| Compound | Space group | System | Theory | Remark | Rigid-block cohesive strength estimated at the separation of maximum traction in r2SCAN [GPa] |
|---|---|---|---|---|---|
| lithium tantalate | R3c, No. 161 | (10-11) cleavage, LiNbO3-type structure, a corrugated cut whose sides interlock by 0.60 Å, with O outermost on both sides | r²SCAN+rVV10 on r²SCAN geometries | not checked against measurements; this cut was chosen for its relaxed work, and a flat one may break fewer bonds | 36.6 |